DFT-PBEsol run on BaMgTe2 (space group R3m) finished: mean atomic volume = 32.8 Å3/atom
DFT-r2SCAN run on Rb2Au2SeS (space group Amm2) finished: mean atomic volume = 31.6 Å3/atom
DFT-PBEsol run on beta-cristobalite SiO2 (space group I-42d), +1.5% shear strain between [110] and [001] finished: E_strain = 0.236 meV per atom, shear component of the stress tensor = 0.332 GPa
DFT-PBEsol run on Al3PAsSb (space group C222) (remark: doubtful) finished: total (electronic + ionic) dielectric constant = 12.2
r2SCAN+D3(BJ) run on LaBrI2 (space group Cmcm) finished: min. optical phonon freq. at Γ (imag. as negative) = 47.64 cm⁻¹
DFT-r2SCAN run on BeZnPbSiAs4 (space group I-4) finished: enthalpy of formation = -0.17 eV atom⁻¹
DFT-HSE06 run on La2CoSi (space group R3m) finished: enthalpy of formation = -0.37 eV atom⁻¹
B1WC run on In2SnTe4S (space group P1) (remark: doubtful: it includes the strain energy of another functional's geometry) finished: mixing enthalpy with respect to P1 In2SnS5 and P1 In2SnTe5 = 16.62 meV per atom